Formula	Symmetry	Case	Functional	Result
Ge₅Si₇	P3m1, #156	-	Tersoff (force field)	lowest optical phonon at the zone centre (negative if imaginary) 60.28 cm⁻¹
ordered Ga₀.₅Al₀.₅P	P4̄m2, #115	-	LDA (VWN)	hole mass (harmonic mean over directions) 0.253 m_e
GaAlSbBi	P3m1, #156	-0.75% isotropic strain within the (0001) plane	WC	volume 29.9 Å³ per atom
ZrTi₂	P6/mmm, #191	+1% isotropic strain within the (0001) plane	SevenNet-0 (machine-learned potential)	energy relative to the unstrained cell 0.664 meV/atom; mean in-plane stress, positive in tension 0.546 GPa